AgInTeSe (I212121)
functional: HSE
theoretical least direct gap: 0.95 eV
theoretical band gap with spin-orbit coupling: 0.77 eV

NiAs-type manganese(II) selenide
functional: r²SCAN
net magnetic moment: 0.0 μB/atom

Al5FeNi (Cmcm, #63), (100) slab, without spin polarization
functional: r²SCAN
work function: 4.4 eV

C36 MgNi2 (P63/mmc)
functional: r²SCAN
density: 6.14 g/cm³
energy above competing phases: -66 meV/atom
cohesive energy: 3.84 eV/atom
states at Fermi level: 0.75 per eV per atom

ordered Zr0.5Ti0.5C (R-3m, #166)
functional: r²SCAN
bulk modulus: 242 GPa

InMn7N2 (P4/mmm, #123)
functional: r²SCAN
bulk modulus: 108 GPa

NbO8Se2Y (P21/c, #14)
functional: perturbation theory (r2SCAN)
electronic permittivity, as AMSET was given it: 3.1

IrAl5 (I4/mcm)
functional: r²SCAN
volume: 17 Å³/atom

La2Zn2O5 (Pnma)
functional: HSE
theoretical band gap: 3.4 eV

Al3Sc7 (Immm, #71), (100) slab
functional: r²SCAN
surface energy: 1.3 J/m2

GaMg2N4Sb (Pmn21, #31)
functional: HSE
theoretical band gap: 2.6 eV

Ag4CdSr (P-6m2, #187), (11-20) slab
functional: r²SCAN
work function: 3.6 eV

Cu2ZnSiS4 (CZSiS) (Pc, #7), (011) slab
functional: r2SCAN+rVV10
surface energy: 0.6 J/m2

AgInMg2Te4 (Pmn21, #31), temperature: 300
functional: r2SCAN+rVV10
lattice thermal conductivity in its best direction at 300 K by the Boltzmann equation in r2SCAN: 2.21 W/(m K)
mean lattice thermal conductivity with one isotope of each element at 300 K by the Boltzmann equation in r2SCAN: 2.05 W/(m K)
share of the heat-carrying phonons' scattering that is by four-phonon collisions at 300 K by the Boltzmann equation in r2SCAN: 26.7 %
free path beyond which half of the heat is carried at 300 K by the Boltzmann equation in r2SCAN: 78.5 nm
lattice thermal conductivity along a at 300 K by the Boltzmann equation in r2SCAN: 2.01 W/(m K)
lattice thermal conductivity along b at 300 K by the Boltzmann equation in r2SCAN: 1.85 W/(m K)

Ho3S7Sc2 (Cm, #8)
functional: GGA-PBEsol
formation energy: -2.1 eV/atom

CoGaMn (P4/mmm, #123)
functional: r²SCAN
largest atomic moment: 3.46 μB
magnetisation: 0.35 T
size of the spin polarisation at Fermi level: 42 %
lead of parallel spins over the best other order: -32 meV per magnetic atom

Ca3Ga3Li (C2/m, #12)
functional: r²SCAN
root-mean-square Fermi velocity: 3.53 10⁵ m/s
plasma frequency along a: 2.16 eV
plasma frequency along b: 3.10 eV
plasma frequency along c: 3.15 eV

Hf3Ti2Al3 (P63/mcm), (10-11) surface
functional: r²SCAN
work function: 3.8 eV

CdCu2S2Se2Si (C2, #5)
functional: HSE
lattice thermal conductivity along a at 300 K by the Boltzmann equation in HSE06: 3.29 W/(m K)
lattice thermal conductivity along b at 300 K by the Boltzmann equation in HSE06: 3.56 W/(m K)
lattice thermal conductivity along c at 300 K by the Boltzmann equation in HSE06: 3.72 W/(m K)
free path beyond which half of the heat is carried at 300 K by the Boltzmann equation in HSE06: 132.2 nm
mean lattice thermal conductivity with one isotope of each element at 300 K by the Boltzmann equation in HSE06: 3.55 W/(m K)
share of the heat-carrying phonons' scattering that is by four-phonon collisions at 300 K by the Boltzmann equation in HSE06: 15.8 %

AgReO4 (silver(I) perrhenate) (I41/a, #88)
functional: r2SCAN+rVV10
shear modulus: 16 GPa
Young's modulus: 44 GPa

SbSiSe (P-1)
functional: r2SCAN+rVV10
formation energy: -0.1 eV/atom

BiZr (Cmcm, #63), (041) slab
functional: r²SCAN
work function: 4.2 eV

MnTaO4 (P-1), temperature: 300, grain: 20
functional: Boltzmann equation in PET-OMat, on a structure that the potential relaxed and DFT didn't
remark: without scattering by spins
mean lattice thermal conductivity at 300 K by the Boltzmann equation in a learned potential: 7.13 W/(m K)
lattice thermal conductivity in its best direction at 300 K by the Boltzmann equation in a learned potential: 9.38 W/(m K)
lattice thermal conductivity in its worst direction at 300 K by the Boltzmann equation in a learned potential: 4.40 W/(m K)
ratio of the best direction's lattice thermal conductivity to the worst's at 300 K by the Boltzmann equation in a learned potential: 2.13
mean lattice thermal conductivity with one isotope of each element at 300 K by the Boltzmann equation in a learned potential: 7.14 W/(m K)
lattice thermal conductivity along a at 300 K by the Boltzmann equation in a learned potential: 6.95 W/(m K)

β-K2SO4-type dibarium silicate
functional: HSE
theoretical least direct gap: 6.48 eV

Ag6Sn2Sr (P4/mmm, #123), (113) slab
functional: r²SCAN
surface energy: 0.8 J/m2

CN4Ti5 (R-3m, #166)
functional: r2SCAN, at 300 K with vibrations
volume at 300 K with vibrations by r2SCAN: 9.71 Å³ per atom

Sr3Ga4O9 (P-1)
functional: r²SCAN
volume: 15 Å³/atom

geikielite (magnesium metatitanate) (R-3, #148)
functional: PBEsol, with the gap widened to HSE06's
electronic permittivity with the gap widened to HSE06's: 4.1
static permittivity with the gap widened to HSE06's: 19.2

BeHg2Te3 (Cmc21, #36), temperature: 300
functional: HSE
lattice thermal conductivity along c at 300 K by the Boltzmann equation in HSE06: 1.44 W/(m K)

ZnMnSi2O6 (C2/c)
functional: HSE
remark: without scattering by spins
lattice thermal conductivity along a at 300 K by the Boltzmann equation in HSE06: 2.77 W/(m K)
lattice thermal conductivity along b at 300 K by the Boltzmann equation in HSE06: 2.68 W/(m K)
lattice thermal conductivity along c at 300 K by the Boltzmann equation in HSE06: 5.92 W/(m K)
mean lattice thermal conductivity with one isotope of each element at 300 K by the Boltzmann equation in HSE06: 4.02 W/(m K)
lattice thermal conductivity in its best direction at 300 K by the Boltzmann equation in HSE06: 6.55 W/(m K)

BiCuO2 (P21/m, #11)
functional: HSE06+D3
net magnetic moment: 0.0 μB/atom

Mn3Sn2 (Pnma, #62), (011) slab
functional: r²SCAN
work function: 4.3 eV